crystal & space group & theory & result \\
\hline
RuI3Cl & Cmcm & r2SCAN+rVV10 & sizes of spin moments (with spin-orbit coupling, Ru) 1.05 μB \\
PaZrSe4 & C2/m & r2SCAN+rVV10 & sizes of spin moments (with spin-orbit coupling, Pa) 0.59 μB; net spin moment (with spin-orbit coupling) 0.81 μB per formula unit \\
EuAuIn & Pnma & r2SCAN meta-GGA & sizes of spin moments (with spin-orbit coupling, Eu) 6.79 μB \\
Tl2MgMnF6 & Fm-3m & r2SCAN+U & sizes of spin moments (with spin-orbit coupling, Mn) 4.30 μB \\